Task: estimate the mTASK result for MgMnH6 (space group P312) (remark: not the ground state).
Answer: me* 0.56 m₀

Task: estimate the r²SCANh result for Zn2HgTe3 (space group P1) (-1.2% uniaxial strain along [001]).
Answer: calculated smallest valence-to-conduction band gap at the same k-point 1.089 eV

Task: estimate the DFT-r2SCAN result for Ni2Si3Ti (space group R3m, no. 160).
Answer: average DOS within approximately ±0.2 eV of the Fermi level 0.231 states/eV per atom

Task: estimate the DFT-PBEsol result for La3Ag3Bi4 (space group I-43d).
Answer: atomic volume 27.0 Å³/atom

Q: What does DFT-HSE06 give for BiGa2Sr2 (space group Cmmm, no. 65) (+3% biaxial (001) strain at constant perpendicular cell length)?
A: The calculated electronic band gap is 0.00 eV.

Q: What does r²SCAN+rVV10 give for MoSe8Sn2W (space group P3m1, no. 156) ([0001]–[1-100] shear strain: +4.5%)?
A: The average DOS within approximately ±0.4 eV of the Fermi level is 0.231 states/eV per atom.

Q: What does DFT (LDA) give for C8H6N2S6 (space group P21/c)?
A: The hole eff. mass (directional harmonic avg.) is 1.298 m₀.

Q: What does SevenNet-0 (machine-learned potential) give for AsHf4Ni (space group P4/mcc, no. 124)?
A: The formation energy from the elements is -0.62 eV per atom.

Q: What does PET-OMat-S (machine-learned potential) give for Co5Ge2Ni2Si2 (space group P3m1, no. 156)?
A: The atomic volume is 11.8 Å³/atom.

Task: estimate the DFT (LDA) result for NbPt4S6Se4 (space group P3m1, no. 156).
Answer: average DOS within approximately ±0.4 eV of the Fermi level 0.227 states/eV per atom

Q: What does DFT-PBEsol give for CuFeGa2 (space group P4/mmm, no. 123) ([001] axis strained uniaxially by -2.4%)?
A: The orbital part of the moment on the most strongly magnetic element is 0.064 μB, the strain-induced change in total energy is 0.494 meV atom⁻¹ and the uniaxial normal stress (compression negative) is -0.698 GPa.

Q: What does PET-OMat-S (machine-learned potential) give for YFeIn5 (space group P4/mmm) (remark: not the ground state)?
A: The atomic volume is 23.1 Å³/atom.

Q: What does PET-OMat-S (machine-learned potential) give for Co2FeNi (space group P4/mmm, no. 123)?
A: The frequency of the lowest Γ-point optical mode (negative values denote imaginary frequencies) is 184.3 1/cm.

Task: estimate the DSH result for C8H4N2 (space group P21/c, no. 14).
Answer: calculated electronic band gap 5.91 eV

Q: What does r²SCAN+rVV10 give for Al2Se5 (space group C2/m, no. 12) (under 4.5 GPa pressure)?
A: The calculated electronic band gap is 1.59 eV.

Task: estimate the DFT-PBEsol result for AuNi3S (space group Pm-3m, no. 221) (remark: doubtful).
Answer: average DOS within approximately ±0.2 eV of the Fermi level 0.569 states/eV per atom